Computed values

HSE06 predicts that a (10-10) film of Sc3Ru2Ir (about 8 Å thick ({211} on the underlying cubic axes), with Rh for the outermost Ir) has a work function φ of 3.6 eV.

r2SCAN gives a neutral Al-on-P antisite in Al4PAs3 (I-42m) (64-atom cell) a mean outward displacement of first-shell atoms from the defect site of 0.166 angstrom and a maximum change in position of a host atom of 0.174 angstrom.

PBEsol gives C on the Si site in zinc orthosilicate (I-42d) (1/8 substitution) a calculated max. energy gap near E_F of 2.669 eV and a calculated HOMO-LUMO gap of 2.669 eV. Experimentally, undoped Zn2SiO4 (willemite, R-3) has a band gap of 5.4 eV.

GAM predicts that W on the Ga site in delafossite silver gallate (R-3m) (1/7 substitution) (remark: doubtful) has a cell spin magnetic moment of 0.002 μ_B and a max. atomic spin moment m_s of 0.000 μ_B.

HSE06 predicts that Pb on the Al site in silver copper aluminum sulfide (AgCuAl2S4) (I-42m) (1/8 substitution) has a calculated max. energy gap near E_F of 1.259 eV and a calculated HOMO-LUMO gap of 0.000 eV.

rev-vdW-DF2 gives the (110) surface of CsCl-type CaHg (Pm-3m) (10.5 Å film) a work function φ of 3.3 eV.

optPBE-vdW predicts that a (001) slab of intermetallic CoAl12 (Im-3) (7.4 Å thick film) has a work function φ of 4.2 eV.

PBEsol gives a (110) slab of intermetallic RuNi2Cu2Al5 (P4/mmm) (6.3 Å thick film) an E_surf of 1.7 J/m2.

WC gives the (110) surface of Ni2Cu (C2/c) (10.7 Å film) a work function φ of 4.3 eV.

PBEsol gives a (100) slab of aluminum hafnium niobium oxide (AlHfNbO6) (P42nm) (9.3 Å thick film) an electron affinity χ of 5.1 eV.

AM05 predicts that a neutral Co vacancy in Mo2Ru3Co3 (P-6m2) (24-atom cell) has an average DOS within approximately ±0.4 eV of the Fermi level of 1.056 states/eV per atom.

r2SCAN gives yttrium scandium indium telluride (YSc2In3Te6) (C2/m) an enthalpy of formation of -1.1 eV atom⁻¹.

PBEsol predicts that a (001) slab of barium lanthanum oxide (Ba2LaO3) (Immm) (11.5 Å thick film) has a work function φ of 2.5 eV.

HSE06+D3(BJ) predicts that a sheet of Mo5S3Se7 (Cm) (2 layers) (remark: doubtful) has an ionization potential (IP) of 5.7 eV.

r2SCAN predicts that a neutral Sc vacancy defect in calcium scandium copper selenide (CaScCuSe3) (P21/m) (supercell of 24 atoms) has a mean outward displacement of first-shell atoms from the defect site of 0.064 angstrom and a maximum change in position of a host atom of 0.216 angstrom.

HSE06 predicts that a (110) slab of intermetallic MgCu2In (Fm-3m) (4.4 Å thick film) has a calculated bandgap of 0.0 eV.

PBEsol gives barium nickel antimonide (BaNiSb) (P213) a frequency of the lowest Γ-point optical mode (negative values denote imaginary frequencies) of 45.75 cm-1.

r2SCAN predicts that a (100) slab of niobium manganese phosphide (NbMn4P2) (P42/mnm) (10.0 Å thick film) has an average DOS within approximately ±0.2 eV of the Fermi level of 0.610 states/eV per atom, a near-E_F spin polarization of -9.94 % and a max. atomic spin moment m_s of 4.161 μ_B.

PET-MAD-S 1.6 (machine-learned potential) predicts that Hg6Zn5CdSe4Te8 (Fmm2) has a Voigt–Reuss–Hill shear modulus of 17.38 GPa, a Hill-averaged Young's modulus of 46.29 GPa, a highest Gamma-point phonon wavenumber of the calculated cell of 195.6 cm-1, a mixing energy relative to Hg3Zn3Se2Te4 and Hg3Cd3Se2Te4 in the Pmm2 structure of 2.850 meV/atom, a Voigt-Reuss-Hill Poisson ratio ν_VRH of 0.331 and a polycrystalline P-wave velocity of 3.181 km/s.

r2SCAN predicts that Na on the In site in zinc-blende indium monophosphide (F-43m) (1/16 substitution) has a substitutional energy of 2.5 eV.

PBEsol+SOC gives Sc on the Ga site in D03 Fe3Ga (Fm-3m) (25% Sc-doped) an average DOS within approximately ±0.4 eV of the Fermi level of 0.927 states/eV per atom, a cell spin magnetic moment of 25.57 μ_B, a max. atomic spin moment m_s of 2.492 μ_B and a maximum on-site orbital magnetic moment (absolute value) of 0.088 μ_B.

r2SCAN predicts that ScMnPb (P4/nmm) has an average DOS within approximately ±0.4 eV of the Fermi level of 0.472 states/eV per atom, a near-E_F spin polarization of -40.97 %, a Voigt–Reuss–Hill shear modulus of 43.83 GPa, a Hill-averaged Young's modulus of 109.2 GPa, an elastic stiffness constant C11 of 122.4 GPa and an elastic stiffness constant C12 of 59.06 GPa.

EAM (force field) gives a (100) slab of intermetallic AgCu9 (C2/m) (8.1 Å thick film) an E_surf of 1.5 J/m2.

LDA predicts that a neutral As antisite on the Ga site (site 4 of 4) in ordered GaP0.125As0.875 (Cmm2) (32-atom supercell, referenced to the pure elements) (remark: doubtful: it includes the strain energy of another functional's geometry) has an energy of formation of 2.1 eV.

r2SCAN gives a neutral Al vacancy defect (site 2 of 3) in intermetallic Y2Pd3AgAl4 (P-4m2) (supercell of 30 atoms) a mean outward displacement of first-shell atoms from the defect site of -0.230 angstrom and a maximum change in position of a host atom of 0.232 angstrom.

GFN1-xTB (tight binding) gives C substituting for S in 2H-NbS2 (P63/mmc) (1 in 16) (remark: doubtful: it relaxed to a cell whose proportions differ from the given one's by over 8%) an average DOS within approximately ±0.4 eV of the Fermi level of 0.876 states/eV per atom.

r2SCAN predicts that a (11-20) slab of cesium lanthanum telluride (CsLaTe2) (R3m) (9.3 Å thick film) has an electron affinity χ of 2.3 eV.

SevenNet-0 (machine-learned potential) gives Ti4MnCo5 (P4/mmm) a frequency of the lowest Γ-point optical mode (negative values denote imaginary frequencies) of 53.06 cm-1.

PBEsol predicts that PtPdAgB (R3m) has a calculated bandgap of 0.0 eV.

HSE06 predicts that the (100) surface of BaNbRhAs2 (I-4m2) (12.2 Å film) has a calculated bandgap of 0.0 eV.

PBEsol gives a (11-20) slab of intermetallic TbGa2 (P6/mmm) (8.4 Å thick film) a magnetization M of 2.0 μ_B/atom.

LDA gives intermetallic CrIr2Rh (I4/mmm) a magnetization M of 0.2 μ_B/atom.